When the (100) surface of Mg3ZnN (Pm-3m) is calculated with r²SCAN, the non-dissociative CH<sub>4</sub> adsorption energy with the r2SCAN functional is -0.06 eV.

When BaNi2Sb2 (C2/m) is calculated with r²SCAN+rVV10, the atomic volume is 23 Å³ per atom.

When Al<sub>2</sub>TiSi (I4/mmm) is calculated with r²SCAN, the G is 93 GPa and the Young's modulus E is 223 GPa.

We ran r²SCAN on a BeCN<sub>2</sub>(100) slab (I-4m2) and found that its ionisation energy is 6.3 eV.

We ran r²SCAN+rVV10 on an ordered In<sub>0.75</sub>Al<sub>0.25</sub>As(100) slab (P-43m) and found that its surface formation energy is 0.9 J m⁻².

When an Al<sub>2</sub>Fe<sub>3</sub>Ge(11-20) slab (P-3m1) is calculated with r²SCAN, the E<sub>vac</sub> − E<sub>F</sub> is 4.5 eV.

When HgCu<sub>2</sub>SiTe<sub>2</sub>Se<sub>2</sub> (C2) is calculated with HSE, the calculated energy gap is 0.8 eV.

We ran r²SCAN on Nb<sub>8</sub>Ti<sub>7</sub>HfC<sub>16</sub> (P-1) and found that its magnetic moment per atom is 0.0 Bohr magnetons per atom.